cubic IrCd$_2$ intermetallic [Fm$\bar{3}$m] by LDA => bulk elastic modulus 127 GPa
monoclinic Co$_2$NiPt$_3$Cu$_6$ intermetallic [C2/m] by SevenNet-0 (machine-learned potential) => bulk elastic modulus 183 GPa
orthorhombic Mo$_2$Al intermetallic [Fmmm] by PBEsol => bulk elastic modulus 210 GPa
orthorhombic gallium aluminum indium phosphide (Ga$_2$AlIn$_4$P$_7$) [Imm2] by PBEsol => bulk elastic modulus 74 GPa
tetragonal nickel aluminum boride (Ni$_8$Al$_3$B) [P422] by HSE06 => bulk elastic modulus 163 GPa
orthorhombic ordered Si$_{0.5}$Ge$_{0.5}$O$_2$ [C222$_1$] by r²SCAN => bulk elastic modulus 17 GPa
orthorhombic Ba$_2$Sr$_2$ZnCd intermetallic [Amm2] by HSE06 => bulk elastic modulus 15 GPa
trigonal magnesium mercury zinc selenide (MgHg$_2$Zn$_3$Se$_6$) [P3m1] by PBEsol => bulk elastic modulus 55 GPa
monoclinic VCu$_2$LiSe$_2$S$_2$ [P2] by PBEsol => bulk elastic modulus 27 GPa
rhombohedral Re$_4$S$_4$Te$_3$Se [R3m] by MACE-MPA-0 (machine-learned potential) => bulk elastic modulus 87 GPa
cubic cobalt tin silicide (CoSnSi) [F$\bar{4}$3m] by N12 => bulk elastic modulus 143 GPa
orthorhombic SnPt$_2$Ba$_2$SbGe$_4$ [Amm2] by PET-OMAD-S (machine-learned potential) => bulk elastic modulus 75 GPa
Fr2Rb2Ag4Te3Se [Cm] by PET-MAD-S 1.6+D3(BJ) (machine-learned potential) => bulk elastic modulus 26 GPa
tetragonal hafnium arsenide (Hf$_2$As) [I4/mmm] by PBEsol => bulk elastic modulus 132 GPa
KLaIn2Br6 [R3] by PBEsol => bulk elastic modulus 13 GPa
ZrAg2Ga [I4/mmm] by PET-OMAD-S (machine-learned potential) => bulk elastic modulus 102 GPa